Crystal & Symmetry & Functional & E$_f$ [eV atom⁻¹] \\
\hline
Fe3PtNi4 & Cmmm & MACE-MPA-0 (machine-learned potential) & -0.09 \\
NiCo$_7$ & Fm$\bar{3}$m, no. 225 & DFT (LDA) & 0.02 \\
KRbCl$_2$ & Fm$\bar{3}$m, no. 225 & DFT-PBEsol & -1.95 \\
AlInLa & Pnma, no. 62 & r2SCAN+SOC & -0.57 \\